Cd2Zn2S3Se in R3m, neutral Cd vacancy (site 1 of 2), 32-atom cell by DFT-PBEsol (remark: doubtful: the moment doesn't fit the electron count, so bands are partly filled on this k-mesh) => net magnetic moment of the simulation cell (spin only) 1.382 μ_B, largest on-site spin moment 0.165 μ_B
W2S3Te, V substituting for W (next to 5 S and 1 Te) in a sheet, 1 in 12 by r2SCAN+D3(BJ) => net magnetic moment of the simulation cell (spin only) 1 μ_B, largest on-site spin moment 0.630 μ_B
AsNbO4 in Pc, Cl substituting for O (site 3 of 4), 1 in 16 by DFT (LDA) => net magnetic moment of the simulation cell (spin only) 0.999 μ_B, largest on-site spin moment 0.309 μ_B
In6AlSb7 in Cm, Pb substituting for In (site 4 of 6), 1 in 18 by hybrid DFT (HSE06) (remark: doubtful) => net magnetic moment of the simulation cell (spin only) 0.500 μ_B, largest on-site spin moment 0.043 μ_B